Simulation summary

Boltzmann equation in the hybrid HSE06 predicts that WTe₇O₂₄ in No. 148 has a ratio of the best direction's lattice thermal conductivity to the worst's at 300 K by the Boltzmann equation in HSE06 of 1.45, a lattice thermal conductivity in its worst direction at 300 K by the Boltzmann equation in HSE06 of 27.80 W/(m K), a mean width of the phonons, as a share of their frequency, at 300 K by the Boltzmann equation in HSE06 of 0.80 % and a mean lattice thermal conductivity in HSE06 at 300 K of 31.9 W/(m K). Boltzmann equation in the hybrid HSE06 gives CuAlSi2As4 in P-42c a ratio of the best direction's lattice thermal conductivity to the worst's at 300 K by the Boltzmann equation in HSE06 of 1.12, a lattice thermal conductivity in its worst direction at 300 K by the Boltzmann equation in HSE06 of 25.08 W/(m K), a mean width of the phonons, as a share of their frequency, at 300 K by the Boltzmann equation in HSE06 of 0.48 % and a mean lattice thermal conductivity in HSE06 at 300 K of 27.0 W/(m K). Boltzmann equation in the hybrid HSE06 predicts that Lu₃Cu₆ScIn₂O₁₂ in No. 12 has a ratio of the best direction's lattice thermal conductivity to the worst's at 300 K by the Boltzmann equation in HSE06 of 1.50, a lattice thermal conductivity in its worst direction at 300 K by the Boltzmann equation in HSE06 of 12.10 W/(m K), a mean width of the phonons, as a share of their frequency, at 300 K by the Boltzmann equation in HSE06 of 1.50 %, a mean lattice thermal conductivity at 300 K by the Boltzmann equation in HSE06 of 14.72 W/(m K) and a mean lattice thermal conductivity in HSE06 at 300 K in grains of 50 nm of 4.6 W/(m K). Boltzmann equation in the hybrid HSE06 predicts that the iron chromium oxide FeCrO₃ in No. 148 (remark: without scattering by spins) has a ratio of the best direction's lattice thermal conductivity to the worst's at 300 K by the Boltzmann equation in HSE06 of 1.00, a lattice thermal conductivity in its worst direction at 300 K by the Boltzmann equation in HSE06 of 15.36 W/(m K) and a mean lattice thermal conductivity in HSE06 at 300 K of 15.4 W/(m K). Boltzmann equation in the hybrid HSE06 predicts that B₄As₃P in No. 121 has a ratio of the best direction's lattice thermal conductivity to the worst's at 300 K by the Boltzmann equation in HSE06 of 1.43, a lattice thermal conductivity in its worst direction at 300 K by the Boltzmann equation in HSE06 of 253.10 W/(m K), a mean width of the phonons, as a share of their frequency, at 300 K by the Boltzmann equation in HSE06 of 0.10 % and a mean lattice thermal conductivity in HSE06 at 300 K of 325.5 W/(m K).